First-principles data

C vacancy near the interface of SiO2 on 4H-SiC(11-20), in 4H-SiC, d = 6.8 Å from interface 2, site CN = 4 (Si)
functional: r²SCAN
remark: one site in one model; the same calculation in HSE06 missed its lab check
effective correlation energy U (charge +1): 0.20 eV
effective correlation energy U (charge 0): 1.01 eV
effective correlation energy U (charge -1): 0.00 eV

a Ga dangling bond (backed by three N) near the interface of SiO2 on the polar faces of Al0.25Ga0.75N, 0.6 Å into the Al0.25Ga0.75N from interface 1, the metal face, (0001), of Al0.25Ga0.75N against SiO2
functional: HISS
remark: one site in one model; the same calculation in HSE06 failed its lab check on Si and SiC
effective correlation energy U (charge 0): 0.67 eV

oxygen vacancy near the interface of silicon (111) with SiO2, at a depth of 3.8 Å in amorphous SiO2 from interface 2, 2-fold coordinated by Si
functional: HISS
remark: one site in one model; the same calculation in HSE06 missed its lab check
effective correlation energy U (charge +1): -1.82 eV

one N atom replacing one O atom in amorphous In-Ga oxide (In:Ga atomic ratio 1:2), in place of an O atom that was bonded to two Ga (1.89, 2.10 Å) and two In (2.21, 2.24 Å)
functional: DD-PBE0
remark: a learned potential made the glass; not checked against measurements, and a related check on crystals missed; a single hole may be bound too weakly; one site in one model
effective correlation energy U: -0.46 eV